Calculated properties

Q: What does LDA give for BSTa [R-3m] (at the lattice parameters of TaBSe)?
A: The calculated band gap E_g is 0.00 eV.